Computed values

formula  space group  theory  result
ordered K2Sn0.5Si0.5Se3  P1, triclinic  r2SCAN+rVV10  electrons per atom (filled shells, K 3p) 6.0; band centre from the valence band top (filled shells, K 3p) -13.02 eV; electrons per atom (filled shells, Sn 5s) 1.2; band centre from the valence band top (filled shells, Sn 5s) -7.65 eV; electrons per atom (filled shells, Sn 5p) 2.1; electrons per atom (filled shells, Si 3p) 2.3
C11H16O2S5  P21, monoclinic  r2SCAN+rVV10  electrons per atom (filled shells, C 2p) 2.8; band centre from the valence band top (filled shells, C 2p) -5.60 eV; electrons per atom (filled shells, H 1s) 0.7; band centre from the valence band top (filled shells, H 1s) -5.61 eV; electrons per atom (filled shells, O 2p) 4.4; band centre from the valence band top (filled shells, O 2p) -4.01 eV
La3O2N  Fddd, orthorhombic  DFT-r2SCAN  electrons per atom (filled shells, N 2p) 3.9; band centre from the Fermi level (filled shells, N 2p) -3.06 eV
lanthanum platinum gallium silicide (LaPtGa2Si)  I4mm, tetragonal  DFT-r2SCAN  electrons per atom (filled shells, La 5d) 2.2; band centre from the Fermi level (filled shells, La 5d) -2.79 eV; electrons per atom (filled shells, La 4f) 0.2; band centre from the Fermi level (filled shells, La 4f) -1.81 eV; electrons per atom (filled shells, Pt 5d) 8.9; band centre from the Fermi level (filled shells, Pt 5d) -3.98 eV